DFT results

crystal  case  method  remark  result
amorphous gallium-zinc oxide (1:5 Ga:Zn)  Zn atom (with a share of the trapped electrons; neighbours O at 1.96 and 2.01 Å; nearest metal Zn at 2.53 Å; 1.6 Å from the defect) at an O vacancy (charge 0; the missing O was bonded to 4 Zn; nearest metals Zn at 1.5 Å, Zn at 1.6 Å, Zn at 2.3 Å, Zn at 2.4 Å and Zn at 3.6 Å)  HSE06 ΔSCF on r2SCAN geometries  not checked against measurements; a learned potential made the glass  core-level Zn 2p binding-energy shift (relative to its element's mean in the defect-free film) 0.59 eV
gas-phase reaction Rh(CO)4 → Rh(CO)3 + CO  -  r2SCAN-D4//PBE0-D3(BJ)  not checked against measurements  bond dissociation enthalpy at 298 K 116.7 kJ/mol
K–Kr pair (neutral atoms, isolated)  unrestricted formalism, lowest electronic state obtained  scalar-relativistic r2SCAN  -  net number of unpaired spins (0.6 Å apart) 1; net number of unpaired spins (0.7 Å apart) 1; net number of unpaired spins (0.8 Å apart) 1; net number of unpaired spins (0.9 Å apart) 1; net number of unpaired spins (1 Å apart) 3; net number of unpaired spins (1.1 Å apart) 3
Y,Ge-codoped m-Hf0.5Zr0.5O2 (P21/c), 12.5% Y and 6.25% Ge per cation site, compensating V_O on 3.12% of O sites  zero pressure, one Hf13Zr13Y4Ge2O62 SQS  r2SCAN+rVV10  not checked against measurements  mean optical permittivity 4.55
wurtzite Al0.67Sc0.33N doped with 16.7% Ga on the cation sites  (0001) thin film, in-plane biaxial strain +2%, one Al24Sc16Ga8N48 quasirandom supercell, homogeneous ferroelectric switching along the path through the planar h-BN-like configuration  r²SCAN  -  spontaneous polarization (half the charge switched along c) 100.1 μC/cm²
zinc-blende AlAs  substitutional Zr on the Al site, defect charge of +1  HSE06 (partly with r2SCAN force constants) + T-matrix  not checked against measurements; the defect's scattering is probably a little low; a weak resonance can come from the cell's size  resonant phonon-scattering frequency 2.0 THz
capacitor stack at 0 V (film: wurtzite Ga0.67Sc0.33N (0001), both electrodes: Ti (0001))  8 cation planes thick, ordered alloy with zigzag chains of the rarer cation, hcp Ti strained to fit the film, single domain, at the interface that the polarization points away from  r2SCAN+rVV10  not checked against measurements; an electrode reconstructed; an interface reacted  areal density of contacts from the film's Sc to the electrode's Ti 21.1 per nm²; shortest length of contacts from the film's Sc to the electrode's Ti 2.94 Å; mean length of contacts from the film's Sc to the electrode's Ti 3.37 Å
OH/H-terminated Si(100)-(2×1) (one of each per dimer, all OH on the same side of the dimer row)  Hf atom (bonded to 4 F, and to 2 O of the surface) of intact adsorbed HfF4, 0.85 nm⁻² coverage  r2SCAN on r2SCAN+rVV10 geometries  less sure, as electrons probably drifted into a level that the hole pulls down  Bader charge of Hf (with the core hole, counting its charge) 2.99 e; adsorbate's gain of Bader electrons with the core hole (which overstates the charge transfer) 0.23